Simulation summary

crystal & symmetry & functional & volume per atom [Å3/atom] \\
\hline
Ca$_4$AgAu$_5$ & P4/mmm, tetragonal & r2SCAN meta-GGA & 22.2 \\
Ba$_4$SrInGa$_5$ & P$\bar{6}$m2, hexagonal & r2SCAN meta-GGA & 31.3 \\
Zr$_5$AgSn$_3$ & P6$_3$/mcm, hexagonal & r2SCAN meta-GGA & 21.8 \\
HfFe$_5$ & F$\bar{4}$3m, cubic & r2SCAN meta-GGA & 13.3 \\
C9H6FNO2 & P21/c & r²SCAN+rVV10 & 9.5 \\
Sn2AsTe & R-3m & r²SCAN+rVV10 & 27.1 \\
Hf$_3$Co$_2$ & Immm, orthorhombic & r2SCAN meta-GGA & 17.0 \\
Ag$_2$FeGeS$_4$ & I$\bar{4}$2m, tetragonal & r2SCAN meta-GGA & 21.4 \\
Ba$_8$Au$_3$ & R$\bar{3}$, rhombohedral & r2SCAN meta-GGA & 49.0 \\
K$_3$Pu$_2$TiS$_6$ & C2/m, monoclinic & r2SCAN meta-GGA & 25.3 \\
Cs$_3$U$_2$O$_7$ & Cmcm, orthorhombic & r²SCAN+U & 19.2 \\
Sn$_6$As$_2$TeSe$_3$ & C2/m, monoclinic & r²SCAN+rVV10 & 26.3 \\
CoAl$_4$ & Cmmm, orthorhombic & r2SCAN meta-GGA & 14.9 \\
Zr$_3$Cu$_4$Zn$_4$ & Immm, orthorhombic & r2SCAN meta-GGA & 15.4 \\
Mg3IrAg2 & Cmmm & r2SCAN meta-GGA & 16.8 \\
C11H16ClNO2 & P-1 & r²SCAN+rVV10 & 8.8 \\
ScZrIn$_2$ & Cmmm, orthorhombic & r2SCAN meta-GGA & 22.1 \\
Na$_2$NiPuO$_6$ & P2$_1$/c, monoclinic & r²SCAN+U & 11.5 \\
Sc$_3$TaPt$_{12}$ & P4/mmm, tetragonal & r2SCAN meta-GGA & 15.7 \\
SrCuGe$_3$ & I4mm, tetragonal & r2SCAN meta-GGA & 19.9 \\
Ba3CeV2O9 & C2 & r²SCAN+U & 14.1 \\
BaZnP$_{14}$ & Pnma, orthorhombic & r2SCAN meta-GGA & 21.6 \\
CsCoHfS$_3$ & P2$_1$/m, monoclinic & r2SCAN meta-GGA & 24.5 \\
Rb$_2$SrPuBr$_8$ & P$\bar{1}$, triclinic & r²SCAN+U & 39.1 \\